| crystal | space group | system | method | remark | result | experiment |
|---|---|---|---|---|---|---|
| CBrN | No. 107 | under 2 GPa | r2SCAN+D3(BJ) | - | median photon energy hν for optical transitions 8.479 eV | - |
| Rb₂SiAsP | No. 46 | - | mTASK | - | computed lowest direct band-gap energy E_dir 3.351 eV | - |
| MgMnCoPt | P42/mmc | - | HSE12 | - | magnetic moment 1.43 Bohr magnetons per atom | - |
| Ni-Cu compound Ni₂Cu₇ | No. 71 | in the Ag₂Cu₇ lattice | optPBE-vdW | - | N(E) within ~0.2 eV of E_F 0.713 states/eV per atom; spin polarisation near the Fermi level -39.28 %; maximum local spin moment 0.329 μ_B | - |
| calcium palladium silver silicide CaPdAgSi₂ | No. 119 | - | PET-OMat-S (machine-learned potential) | - | V/N 18.5 Å³/atom | - |
| vanadium palladium silicide VPd₅Si | No. 123 | - | r2SCAN+D3(BJ)-ATM | - | magnetic moment 0.23 Bohr magnetons per atom | - |
| NaNbO3 | P4mm | - | rSCAN | doubtful: it includes the strain energy of another functional's geometry | E_f -2.75 eV/atom | NaNbO3 (Pbcm): formation enthalpy = -2.7277 eV/atom (298 K) |
| manganese niobium oxide MnNbO₃ | No. 167 | AFM, alternating (0001) planes | DFT-PBEsol | - | magnetic moment 0.00 Bohr magnetons per atom | - |